First-principles data

Compound	Space group	System	Method	Remark	VBM depth below vacuum [eV]
BaGaAlTe4	-	(100) thin film, roughly 8 angstroms thick, using the ordered phase's crystallographic axes, outermost tellurium atoms replaced by sulfur	LDA	-	5.69
GaAl3AsSb3	P3m1	(11-20) surface, 10.7 Å film	HSE	-	5.35
NaLi2AgI4(100) surface	I-42m	6.6 Å thick film	GGA-PBEsol	-	5.81
In2MnNiO6(010) surface	P21/c	10.6 Å thick film	HSEsol	-	7.27
BaN6(010) surface	P21/m	10.8 Å thick film	HISS	-	6.44
GeI2	P63mc	atomically thin sheet, layer number N = 1	HSE	-	6.29
Y2PbTe4(001) surface	C2/m	6.8 Å thick film	LDA	-	5.65
anatase HfO2(110) surface	-	5.6 Å thick film	GGA-PBEsol	-	6.74
CsVSe2(001) surface	C2/c	5.3 Å thick film	r2SCAN+rVV10	-	4.52
V2Sn3S10	C2/m	atomically thin sheet, layer count 2	r2SCAN+D3(BJ)	-	6.51
CuCo2As2O8(001) surface	P-1	6.2 Å thick film	r2SCAN+rVV10	-	6.56
YbCuSb(11-20) surface	P63mc	4.5 Å thick film	r²SCAN	4f levels left out	3.95
MgSn3O4	-	neutral Mg monovacancy in a sheet, 32-atom simulation cell	GGA-PBEsol	doubtful	5.10
LiLuTe2(11-20) surface	R-3m	10.5 Å thick film	LDA	-	4.95
AgTlI2(101) surface	I4/mcm	11.1 Å thick film	TM	-	5.68
KRhTe2(11-20) surface	R3m	8.2 Å thick film	GGA-PBEsol	-	3.60